Simulation summary

## C1 N4 Si2 in Aea2, compare: mixture
PBEsol against the same mixture results
PBEsol decomposition energy ΔE_decomp (compound minus competing-phase mixture): 86 meV atom⁻¹

## Al12 W1 in Im-3, compare: mixture
PBEsol against the same mixture results
PBEsol decomposition energy ΔE_decomp (compound minus competing-phase mixture): 3 meV atom⁻¹

## Ba2 C6 Th1 in C2/c, compare: mixture
PBEsol against the same mixture results
PBEsol decomposition energy ΔE_decomp (compound minus competing-phase mixture): 180 meV atom⁻¹

## N2 Ti1 Zr1 in R-3m, compare: mixture
PBEsol against the same mixture results
PBEsol decomposition energy ΔE_decomp (compound minus competing-phase mixture): 50 meV atom⁻¹

## Er3 Pt2 in P-3m1, compare: mixture
PBEsol against the same mixture results
PBEsol decomposition energy ΔE_decomp (compound minus competing-phase mixture): 32 meV atom⁻¹

## O11 Ra5 Sc4 in Cc, compare: mixture
PBEsol against the same mixture results
PBEsol decomposition energy ΔE_decomp (compound minus competing-phase mixture): 38 meV atom⁻¹

## potassium dihydrogen vanadate (KVO2(OH)2) in Fdd2, compare: mixture
PBEsol against the same mixture results
PBEsol decomposition energy ΔE_decomp (compound minus competing-phase mixture): 18 meV atom⁻¹

## La3Mg3Ni2Au in P-62m, compare: mixture
PBEsol against the same mixture results
PBEsol decomposition energy ΔE_decomp (compound minus competing-phase mixture): 9 meV atom⁻¹

## B4 Ru4 Sc1 in I41/acd, compare: mixture
PBEsol against the same mixture results
PBEsol decomposition energy ΔE_decomp (compound minus competing-phase mixture): 65 meV atom⁻¹

## In1 Nd1 Ni4 in F-43m, compare: mixture
PBEsol against the same mixture relaxed again results
PBEsol decomposition energy ΔE_decomp (compound minus competing-phase mixture): -9 meV atom⁻¹

## B14 Ta6 Zr1 in P6/m, compare: mixture
PBEsol against the same mixture results
PBEsol decomposition energy ΔE_decomp (compound minus competing-phase mixture): 24 meV atom⁻¹

## Rh3 Ti6 Y1 in Cmcm, compare: mixture
PBEsol against the same mixture results
PBEsol decomposition energy ΔE_decomp (compound minus competing-phase mixture): 30 meV atom⁻¹